compound & space group & expt. & method & remark & compression modulus [GPa] \\
\hline
Lu2CN2O2 & P63/mmc & - & PBEsol & - & 139 \\
In3AlP2Sb2 & P3m1 & - & HSE06 & - & 56 \\
ordered Sn$_{0.5}$Si$_{0.5}$O$_{2}$ & Cmmm, #65 & - & r2SCAN & - & 260 \\
FeAgO4 & I-4 & - & MACE-MPA-0 (machine-learned potential) & - & 26 \\
CsIrO2 & P-3m1 & - & SevenNet-l3i5 (machine-learned potential) & - & 150 \\
Cu1 N1 Zr2 & R$\bar{3}$m, #166 & - & PBEsol & - & 156 \\
Al1 As2 Ga2 In3 P4 & C2, #5 & - & PBEsol & - & 71 \\
Ag1 Ga1 Se2 & P4$_{2}$/m, #84 & Ag1 Ga1 Se2 (chalcopyrite, I-42d): bulk modulus 59.8 GPa & PBEsol & - & 8 \\
BeCd3Se4 & I-42m & - & PET-OMAD-S (machine-learned potential) & - & 57 \\
As1 Bi2 Sb1 Y4 & P2/m, #10 & - & PET-MAD-S 1.6 (machine-learned potential) & - & 56 \\
Nb1 P2 & C2/m, #12 & - & r2SCAN & - & 161 \\
Ba3 O6 Se1 & R$\bar{3}$, #148 & - & PBE0 & - & 106 \\
Cr3 N4 Ti1 & Pm$\bar{3}$m, #221 & - & PBEsol & not the ground state & 270 \\
Co1 Mn1 Zn4 & P4/mmm, #123 & - & SevenNet-l3i5 (machine-learned potential) & doubtful: it relaxed to a cell whose proportions differ from the given one's by over 8% & 101 \\
BeCd2Hg2Se5 & I-4m2 & - & PET-OMat-S (machine-learned potential) & - & 47 \\
As2 Mn2 Zr1 & I4/mmm, #139 & - & MACE-MPA-0 (machine-learned potential) & doubtful: it relaxed to a cell whose proportions differ from the given one's by over 8% & 136 \\
CuY3N2S2 & P-4m2 & - & PBEsol & - & 87 \\
Al4 As2 Ga1 P3 & I$\bar{4}$m2, #119 & - & PET-OMAD-S (machine-learned potential) & - & 76 \\
Cd3 Mn1 Se4 & R3m, #160 & - & PET-OMat-S (machine-learned potential) & not the ground state & 45 \\
TiB & Pnma & - & PET-OMAD-S (machine-learned potential) & - & 186 \\
CdZnPb2As4 & I-4 & - & PBEsol & - & 52 \\
P1 S4 Sc4 & I4/m, #87 & - & SevenNet-0 (machine-learned potential) & - & 73 \\
Ba2SrMg & P4/mmm & - & PET-MAD-S 1.6 (machine-learned potential) & - & 10 \\
N3 Nb1 V1 Zr1 & P3m1, #156 & - & MACE-MPA-0 (machine-learned potential) & - & 247 \\